Calculations on an isolated Mo adatom on Cu(100) with 25% Mn in the top layer with DFT-PBEsol (remark: the same calculation in r2SCAN+rVV10 missed its lab check on metal adatoms; functionals disagree on its spin; the added element's arrangement is assumed) yield an Ead, free-atom reference (negative for exothermic adsorption) of -4.321 eV. With RPBE, we obtain for a single Cu adatom on Ru(0001) with Sn in a quarter of its top layer (remark: the same calculation in r2SCAN+rVV10 missed its lab check on metal adatoms; the added element's arrangement is assumed) an Ead, free-atom reference (negative for exothermic adsorption) of -2.570 eV. Calculations on an isolated Mo adatom on W(110) with 25% Sn in the top layer with r2SCAN+rVV10 (remark: this method missed its lab check on metal adatoms; the added element's arrangement is assumed) yield an Ead, free-atom reference (negative for exothermic adsorption) of -4.314 eV. With DFT-PBEsol, we obtain for a single Ru adatom on Mo(110) with Mn in a quarter of its top layer (remark: the same calculation in r2SCAN+rVV10 missed its lab check on metal adatoms; the added element's arrangement is assumed) an Ead, free-atom reference (negative for exothermic adsorption) of -7.199 eV.